Simulation summary

crystal, space group, system, method, remark, result
ZnMg6O7, R-3m, uniaxially strained by -1% along [11-20], DFT-r2SCAN, -, "harmonic mean of the directional hole effective masses 1.563 m_0; energy difference ΔE with respect to the unstrained lattice 0.927 meV per atom; uniaxial stress (+ tensile, − compressive) -3.205 GPa"
Mg2ZrGeO6, R3, -, AM05, doubtful, harmonic mean of the directional hole effective masses 4.367 m_0
α-BiB3O6, C2, +1.5% biaxial strain in the (100) plane, mBJ, doubtful, harmonic mean of the directional hole effective masses 1.536 m_0
ordered Mg0.5Cd0.25Zn0.25S, P3m1, -, DFT-r2SCAN, -, harmonic mean of the directional hole effective masses 0.639 m_0
PbK2O3, Cmcm, -, DFT-PBEsol, doubtful, harmonic mean of the directional hole effective masses 2.051 m_0
SrHfO3, Cmcm, +0.5% uniaxial strain along [100], DFT-PBE, doubtful, harmonic mean of the directional hole effective masses 1.826 m_0
defect chalcopyrite HgGa2Se4, I-4, -3% biaxial strain in the (110) plane, GLLB-SC, -, harmonic mean of the directional hole effective masses 0.281 m_0
Al2LuScO6, P-3m1, -, DFT-PBE, -, harmonic mean of the directional hole effective masses 1.161 m_0; polycrystalline shear modulus in the Voigt-Reuss-Hill approximation 95.84 GPa; Young's modulus E in the Hill approximation 245.6 GPa; elastic modulus C11 288.0 GPa; elastic modulus C12 124.5 GPa
magnesite (MgCO3), -, -, DFT-PBEsol, -, harmonic mean of the directional hole effective masses 3.214 m_0
SbP4TaO10, Pc, ε_biax = -0.5% in the (010) plane, DFT-PBE, doubtful, harmonic mean of the directional hole effective masses 1.674 m_0
InScSi2O7, C2/c, -, mBJ, -, harmonic mean of the directional hole effective masses 3.443 m_0
ordered Hf0.5Zr0.5O2, Pc, -, DFT-r2SCAN, -, harmonic mean of the directional hole effective masses 1.828 m_0
pyrochlore Bi2Sn2O7, Fd-3m, -, LAK, -, harmonic mean of the directional hole effective masses 3.517 m_0
PbTiBa2O6, Amm2, -, DFT-PBEsol, doubtful, harmonic mean of the directional hole effective masses 0.806 m_0
Al3B5N8, Cm, "ε = +2% along [100], all other strain components zero", DFT-PBEsol, doubtful, harmonic mean of the directional hole effective masses 0.760 m_0
Sn2TiS4Se2, P-3m1, ε_biax = +0.8% in the (0001) plane, PBE+D3(BJ), doubtful: the gap is so narrow that the bands may be inverted, harmonic mean of the directional hole effective masses 0.657 m_0
ordered Sn0.5Ge0.5Se2, I-4, "+1.5% (001) biaxial strain, out-of-plane dimension fixed", DFT-PBE, -, harmonic mean of the directional hole effective masses 0.536 m_0; energy difference ΔE with respect to the unstrained lattice 0.834 meV per atom; avg. in-plane stress (+ = tension) 0.319 GPa
ordered ScIn0.5Ga0.5O3, R3, -, PW91, -, harmonic mean of the directional hole effective masses 1.814 m_0
Ti2LaKO6, Fm-3m, -, LDA+U, doubtful, harmonic mean of the directional hole effective masses 1.185 m_0
AlGaInP3, Cm, uniaxially strained by -1.5% along [010], RPBE, -, harmonic mean of the directional hole effective masses 0.261 m_0
AlB5N4P2, P3m1, -, rev-vdW-DF2, -, harmonic mean of the directional hole effective masses 0.486 m_0
ordered Sc0.5In0.5N, P-3m1, -, DFT-PBE, -, harmonic mean of the directional hole effective masses 0.424 m_0
BiSr3NaO6, R-3c, -, WC, doubtful, harmonic mean of the directional hole effective masses 2.448 m_0
TiSO5, Pnma, shear strain of +3% between the [100] and [001] directions, DFT-PBE, doubtful, harmonic mean of the directional hole effective masses 1.630 m_0